| Formula | Case | Functional | Remark | Isotropic ¹⁷O hyperfine coupling [MHz] | Principal ¹⁷O hyperfine value (smallest in size) [MHz] | Principal ¹⁷O hyperfine value (middle in size) [MHz] | Principal ¹⁷O hyperfine value (largest in size) [MHz] |
|---|---|---|---|---|---|---|---|
| a-GaZnO (Ga:Zn = 5:1) | O atom (neighbours Ga at 1.82 Å (which has 4 O), Zn at 1.90 Å (4 O), Zn at 1.92 Å (4 O); 2.69 Å from the defect) at an O vacancy holding two H (charge +1; as two H on metals; the missing O was bonded to 2 Ga and 1 Zn; nearest metals Ga at 1.8 Å, Ga at 2.2 Å, Zn at 2.3 Å, Ga at 2.9 Å and Ga at 3.2 Å) | HSE06 on r2SCAN geometries | a learned potential made the glass; the structure isn't a minimum in HSE06; this form is never the stable one in HSE06 | -18.4 | -8.6 | -8.7 | -37.8 |
| amorphous phase of InGaZnO4 (270 K/ps quench) | O atom (neighbours Ga at 1.84 Å (which has 4 O), Ga at 1.91 Å (4 O), Zn at 2.00 Å (4 O); 3.77 Å from the defect) at an O vacancy holding one H (charge 0; as H on metal; the missing O was bonded to 1 In, 1 Ga and 1 Zn; nearest metals Ga at 1.3 Å, Zn at 2.2 Å, In at 2.3 Å, In at 3.1 Å and Ga at 3.5 Å) | HSE06 on r2SCAN geometries | not checked against measurements; a learned potential made the glass; it may ionize in a larger cell; this form is never the stable one in HSE06 | -43.4 | -37.8 | -37.8 | -54.6 |